When VPd5Te (P4/mmm) (+0.75% uniaxial strain along [001]) is calculated with hybrid DFT (HSE06), the theoretical Eg is 0.00 eV. When hafnium disulfide (No. 166) is calculated with OFR2 (remark: doubtful: it includes the strain energy of another functional's geometry), the heat of formation is -1.74 eV per atom. We ran DFT (LDA) on intermetallic Mn₂FePb₃ (No. 65) and found that its magnetic moment is 1.00 μB per atom. We ran DFT (r2SCAN) on MgZn₃Hf₄N₈ (magnesium zinc hafnium nitride) (No. 5) and found that its volume per atom is 13.6 Å³/atom. When VNi₂Si (vanadium nickel silicide) (No. 11) (at 20 GPa) is calculated with DFT-PBEsol, the volume per atom is 10.5 Å³/atom. We ran PET-OMat-S (machine-learned potential) on AlInB8P6Sb4 (Pm) (-2% uniaxial strain along [010]) and found that its strain energy is 3.840 meV/atom and its uniaxial normal stress (compression negative) is -3.697 GPa. We ran hybrid DFT (HSE06) on Pb₄SnSTe₄ (No. 139) and found that its volume per atom is 32.8 Å³/atom. We ran MACE-MPA-0 (machine-learned potential) on Ba₈LaYN₁₀ (barium lanthanum yttrium nitride) (No. 75) and found that its G_VRH is 20.42 GPa, its modulus of elasticity (Hill average) is 52.84 GPa, its C11 is 81.30 GPa, its C12 is 35.17 GPa, its C13 is 30.35 GPa and its C33 is 47.22 GPa. We ran DFT (r2SCAN) on intermetallic TiV₆Mn₂ (No. 12) and found that its theoretical Eg is 0.00 eV. When Hf₂PtNiSi₂ (hafnium platinum nickel silicide) (No. 160) (on the lattice of Ti2PtNiSi2) is calculated with B3LYP, the theoretical min. direct gap is 2.341 eV. When K₂VCl₃F (No. 71) (spins ferromagnetic) is calculated with hybrid DFT (HSE06), the highest spin moment of any atom is 2.673 Bohr magnetons. When CH₃GeNO (No. 62) (at 2 GPa) is calculated with r2SCAN+D3(BJ), the mh* (harmonic average over directions) is 2.286 m₀.